Simulation summary

r2SCAN predicts that rhombohedral CrFe3O6 (space group R3) has a highest spin magnetic moment among all atomic sites of 3.951 μB.

MACE-MPA-0 (machine-learned potential) predicts that orthorhombic SiGeO2S2 (space group Cmmm) (remark: without LO-TO splitting) has a highest phonon wavenumber at q = 0 (without LO–TO splitting) of 751 1/cm.

r2SCAN predicts that an ultrathin sheet of tin disulfide (SnS2) (remark: without LO-TO splitting) has a highest phonon wavenumber at q = 0 (without LO–TO splitting) of 362 1/cm.

PBE predicts that orthorhombic ordered Zr0.75Hf0.25O2 (space group Amm2) (uniaxially strained by -2% along [100]) has a first-shell Zr bond distance (max.) of 2.091 angstrom and an average transverse strain of 0.741 %.